DFT results

At the r2SCAN level, Ca2RhO4 (Cmce, No. 64) shows a least plasma energy over polarisations of 0.25 eV, a ratio of the second-greatest to the greatest of the three principal plasma energies of 1, a share of sunlight that a flat surface absorbs of 72 %, a transmittance of daylight through a film 10 nm thick of 54 %, a plasmonic quality −ε1/ε2 at 633 nm of 0.00 and a reflectance at 633 nm of 25 %.
According to G₀W₀@r2SCAN (with r2SCAN's spin-orbit coupling added), BeTe (P63mc, No. 186) has a calculated least direct gap by G0W0 with spin-orbit coupling of 3.92 eV and a calculated excess of the least direct gap over the band gap by G0W0 with spin-orbit coupling of 0.82 eV.
According to r2SCAN+rVV10, the (100) facet of KNaAl2Te4 (P4/mcc, No. 124) has a surface energy of 0.29 J/m2.
According to r2SCAN+rVV10, K4(O2)F2 (Cmmm, No. 65) has a net magnetic moment of 0.00 μB/atom.
At the r2SCAN level, MgP2 (Pna21, No. 33) shows a net magnetic moment of 0.00 μB/atom.
According to r2SCAN+rVV10, NaBi3S5 (C2/c, No. 15) has a density of 5.76 g/cm³, an energy above competing phases of 25 meV/atom and a cohesive energy of 3.31 eV/atom.
At the r2SCAN level, Mn2BiTe (P-6m2, No. 187) shows a shear modulus of 19 GPa and a Young's modulus of 51 GPa.
At the HSE06 level, AuSi3C4As (P3m1, No. 156) (temperature: 300) shows a lattice thermal conductivity along c at 300 K by the Boltzmann equation in HSE06 of 44.17 W/(m K).
According to PBEsol, the (211) surface of Nb6AlSb (Pm-3) has a surface energy of 2.15 J/m2.
At the PBEsol level, MgAl3 (R-3m, No. 166) shows a formation energy of 0.03 eV/atom.
According to r2SCAN, Sc4GeS3 (I4/mmm, No. 139) has a resistivity at 300 K of a square wire 8 nm wide in r2SCAN, with any correction for spin-orbit coupling of 35.4 μΩ cm, a Drude lifetime of the electrons at 300 K in r2SCAN, with any correction for spin-orbit coupling of 10.6 fs, a phonon-limited resistivity at 77 K by Ziman's formula in r2SCAN, with any correction for spin-orbit coupling of 2.43 μΩ cm, a plasma energy in r2SCAN, with any correction for spin-orbit coupling of 4.59 eV, a rise of the phonon-limited resistivity with temperature at 300 K in r2SCAN, with any correction for spin-orbit coupling of 0.383 % per K and a ratio of the highest to the lowest resistivity by direction of 1.03.
According to r2SCAN+rVV10, the (100) facet of pyrite-type MgTe2 has an ionization energy of 5.29 eV.
At the r2SCAN level, K7PuB48 (Pm-3m) shows a density of 2.92 g/cm³, an energy above competing phases of -5 meV/atom, a cohesive energy of 5.62 eV/atom and a states at Fermi level of 0.26 per eV per atom.
According to r2SCAN, the (110) facet of Cs4SnO4 (P-421c, No. 114) has a surface energy of 0.17 J/m2.
According to r2SCAN, Mg3BeS4 (Pmn21) has a calculated least direct gap of 4.39 eV.
At the r2SCAN+rVV10 level, the (10-2) facet of Se2O5 (P21/c, No. 14) shows a surface energy of 0.22 J/m2.
According to r2SCAN+U, Na3CaFe2(PO4)3 (C2/m, No. 12) has a volume of 11.6 Å³/atom.
At the r2SCAN level, SrGa2As2 (P63/mmc) shows a bulk modulus of 58 GPa.
According to r2SCAN, BaTi6O13 (P-1) has a net magnetic moment of 0.00 μB/atom.
At the r2SCAN level, Cr3Tc2C4 (P63/mmc, No. 194) shows a phonon-limited resistivity at 300 K along the best direction in r2SCAN, with any correction for spin-orbit coupling of 11.96 μΩ cm.
At the r2SCAN+rVV10 level, the (213) facet of Sn3As4 (I-42m, No. 121) shows a surface energy of 0.68 J/m2.
According to r2SCAN, Sr2AgSc2Ge2VO12 (I41/acd, No. 142) has a net magnetic moment of 0.00 μB/atom.
According to r2SCAN, the (10-1) surface of Zr2Al5Si (P21/m) has a surface energy of 1.56 J/m2.
According to HSE06, chalcopyrite CuAlSe2 has a lattice thermal conductivity in its best direction at 300 K by the Boltzmann equation in HSE06 of 5.80 W/(m K).